First-principles data

Within DFT-r2SCAN, Hf4IrCu [Cmmm] is found to have an electronic density of states N(E_F) with SO coupling of 0.44 per eV per atom and a cohesive energy with SOC of 6.19 eV atom⁻¹.
Within DFT-r2SCAN, Au4Pd2La [I4/mmm] is found to have an electronic density of states N(E_F) with SO coupling of 0.39 per eV per atom.
Within DFT-r2SCAN, PtPd3 [Cmmm] is found to have an electronic density of states N(E_F) with SO coupling of 1.65 per eV per atom.
Zn8Au5Rh [I-4] was studied in DFT-r2SCAN, where its electronic density of states N(E_F) with SO coupling equals 0.32 per eV per atom.